{"formula": "SrInP", "sg": "No. 62", "xc": "r²SCAN+rVV10", "interband ε2 (0.5 eV)": 12, "interband ε2 (0.75 eV)": 8.2, "interband ε2 (1 eV)": 5.4, "interband ε2 (1.25 eV)": 4.2, "interband ε2 (1.5 eV)": 3.6, "interband ε2 (2 eV)": 6.8}
{"formula": "NiIr2", "sg": "No. 139", "xc": "DFT-r2SCAN", "interband ε2 (0.5 eV)": 163, "interband ε2 (0.75 eV)": 112, "interband ε2 (1 eV)": 81, "interband ε2 (1.25 eV)": 58, "interband ε2 (1.5 eV)": 42, "interband ε2 (2 eV)": 29}
{"formula": "Zr3Ni4", "sg": "R-3", "xc": "DFT-r2SCAN", "interband ε2 (0.5 eV)": 85, "interband ε2 (0.75 eV)": 59, "interband ε2 (1 eV)": 39, "interband ε2 (1.25 eV)": 31, "interband ε2 (1.5 eV)": 27, "interband ε2 (2 eV)": 21}
{"formula": "Co3Pt", "sg": "No. 12", "xc": "DFT-r2SCAN", "interband ε2 (3 eV)": 15, "interband ε2 (5 eV)": 5.9}
{"formula": "La2Ir4ZnSb3", "sg": "No. 115", "xc": "DFT-r2SCAN", "interband ε2 (3 eV)": 12, "interband ε2 (5 eV)": 8.9}
{"formula": "ScIr3Al2", "sg": "No. 123", "xc": "DFT-r2SCAN", "interband ε2 (0.5 eV)": 63, "interband ε2 (0.75 eV)": 40, "interband ε2 (1 eV)": 26, "interband ε2 (1.25 eV)": 20, "interband ε2 (1.5 eV)": 18, "interband ε2 (2 eV)": 16}
{"formula": "Sr3Au3Zn2", "sg": "Cmcm", "xc": "DFT-r2SCAN", "interband ε2 (0.5 eV)": 73, "interband ε2 (0.75 eV)": 46, "interband ε2 (1 eV)": 38, "interband ε2 (1.25 eV)": 28, "interband ε2 (1.5 eV)": 19, "interband ε2 (2 eV)": 14}
{"formula": "Hf2Ni2Bi", "sg": "No. 127", "xc": "DFT-r2SCAN", "interband ε2 (0.5 eV)": 27, "interband ε2 (0.75 eV)": 42, "interband ε2 (1 eV)": 45, "interband ε2 (1.25 eV)": 42, "interband ε2 (1.5 eV)": 26, "interband ε2 (2 eV)": 23}
{"formula": "Sc2NiAuC", "sg": "No. 123", "xc": "DFT-r2SCAN", "interband ε2 (0.5 eV)": 31, "interband ε2 (0.75 eV)": 27, "interband ε2 (1 eV)": 20, "interband ε2 (1.25 eV)": 16, "interband ε2 (1.5 eV)": 15, "interband ε2 (2 eV)": 14}
{"formula": "Zr3Pd2Zn", "sg": "No. 99", "xc": "DFT-r2SCAN", "interband ε2 (0.5 eV)": 88, "interband ε2 (0.75 eV)": 64, "interband ε2 (1 eV)": 44, "interband ε2 (1.25 eV)": 32, "interband ε2 (1.5 eV)": 24, "interband ε2 (2 eV)": 21}
{"formula": "SrZnAl3", "sg": "No. 107", "xc": "DFT-r2SCAN", "interband ε2 (0.5 eV)": 27, "interband ε2 (0.75 eV)": 39, "interband ε2 (1 eV)": 23, "interband ε2 (1.25 eV)": 19, "interband ε2 (1.5 eV)": 21, "interband ε2 (2 eV)": 29}
{"formula": "CaLaIn2", "sg": "Fm-3m", "xc": "DFT-r2SCAN", "interband ε2 (3 eV)": 5.9, "interband ε2 (5 eV)": 5.5}
{"formula": "Hf2RhGe2", "sg": "No. 12", "xc": "DFT-r2SCAN", "interband ε2 (0.5 eV)": 52, "interband ε2 (0.75 eV)": 30, "interband ε2 (1 eV)": 24, "interband ε2 (1.25 eV)": 22, "interband ε2 (1.5 eV)": 21, "interband ε2 (2 eV)": 21}
{"formula": "Ba4YCu3O9", "sg": "No. 223", "xc": "DFT-r2SCAN", "interband ε2 (3 eV)": 1.4, "interband ε2 (5 eV)": 1.5}
{"formula": "Fe2AlSi", "sg": "No. 221", "xc": "DFT-r2SCAN", "interband ε2 (3 eV)": 15, "interband ε2 (5 eV)": 6.9}
{"formula": "Sc6CP2S3", "sg": "No. 12", "xc": "DFT-r2SCAN", "interband ε2 (3 eV)": 8.6, "interband ε2 (5 eV)": 7.6}